First-principles data

Q: What does a dielectric-dependent hybrid + SOC give for the interface of La0.5Bi0.5Al0.75In0.25O3 with Ag0.5K0.5SbO3, pseudomorphic on Ag0.5K0.5SbO3(001) (remark: this method failed a lab check: barrier for electrons)?
A: The CBO (Ag0.5K0.5SbO3 − La0.5Bi0.5Al0.75In0.25O3) is -3.109 eV.

Q: What does r²SCAN+rVV10 with HSE06 band edges give for a film of cubic SrZrO3(110) on AlInAs2(100) [zincblende (110)]?
A: The VBO (SrZrO3 − AlInAs2) is -3.38 eV and the CBO (SrZrO3 − AlInAs2) is 0.07 eV.

Q: What does r²SCAN+rVV10 give for a NdSe(100)/BaZnOS(010) stack (remark: this method failed a lab check: work of separation)?
A: The ideal work of separation (W_sep) is 0.56 J m-2.

Task: estimate the r²SCAN+rVV10 with HSE06 band edges result for a film of Ca4As2O(103) on CaSnF6(11-20).
Answer: VBO (Ca4As2O − CaSnF6) 7.23 eV and CBO (Ca4As2O − CaSnF6) 1.11 eV